Calculated properties

Within r2SCAN, trigonal GaAl2P2As (11-20) (P3m1) (3.9 Å thick layer) is found to have an E_vac − E_VBM of 6.01 eV.
Within PBE, orthorhombic SnSiO4 (010) (Cmmm) (16.3 Å thick layer) is found to have an E_vac − E_VBM of 7.13 eV.
The (11-20) facet of trigonal GaAlP2 (gallium aluminum phosphide) (P3m1) (9.7 Å thick layer) was studied in PBE, where its E_vac − E_VBM equals 5.62 eV.
Experiment gives GaTe (C2/m) an ionisation energy of 4.95 eV. An isolated sheet of m-gallium(II) telluride (layer count 3) was studied in LDA, where its E_vac − E_VBM equals 5.00 eV.
Within PBE, rhombohedral dirubidium oxide (10-11) (R-3m) (18.2 Å thick layer) is found to have an E_vac − E_VBM of 1.75 eV.
Within PBEsol, a sheet of Bi2Sb2Se3Te3 (remark: doubtful) is found to have an E_vac − E_VBM of 5.62 eV.
A thin film exposing the (001) face of scandium mononitride (about 11 Å thick, with aluminum in place of the outermost scandium) was studied in WC, where its E_vac − E_VBM equals 5.39 eV.
Within WC, germanium (111) (H-capped slab of thickness 13.1 Å) is found to have an E_vac − E_VBM of 4.37 eV.